Computed values

KFeUSe3 (space group Cmcm) / HSE / calculated bandgap: 0.00 eV
Zr2FeP (space group P2_1/m) / r²SCAN / maximum local spin magnetic moment μ_spin within a sphere: 2.12 μB
Hg3Te2Se (space group Imm2) / r²SCAN+rVV10 / interband imaginary permittivity ε″ at 0.5 eV: 4.5 / interband imaginary permittivity ε″ at 0.75 eV: 4.4 / interband imaginary permittivity ε″ at 1 eV: 4.5 / interband imaginary permittivity ε″ at 1.25 eV: 4.9 / interband imaginary permittivity ε″ at 1.5 eV: 5.9 / interband imaginary permittivity ε″ at 2 eV: 12
CaCu5Si2 (space group Immm) / r²SCAN / interband imaginary permittivity ε″ at 0.5 eV: 40 / interband imaginary permittivity ε″ at 0.75 eV: 41 / interband imaginary permittivity ε″ at 1 eV: 28 / interband imaginary permittivity ε″ at 1.25 eV: 18 / interband imaginary permittivity ε″ at 1.5 eV: 16 / interband imaginary permittivity ε″ at 2 eV: 11
TaMo2Te4Se2 (space group R3m) / r²SCAN+rVV10 / mean atomic volume: 24.5 Å3/atom
Ni2P3O10 (space group P2_1/m) / r²SCAN+U / compression modulus: 103 GPa
BaSrNi2O6 (space group P-6m2) / HSE / calculated minimum direct energy gap: 3.21 eV / calculated band gap in the presence of spin-orbit coupling: 3.07 eV
CaZn3Ga2 (space group C2/m) / r²SCAN / spectral reflectance R(λ) at 450 nm: 61 % / spectral reflectance R(λ) at 550 nm: 59 % / spectral reflectance R(λ) at 633 nm: 59 % / spectral reflectance R(λ) at 650 nm: 59 %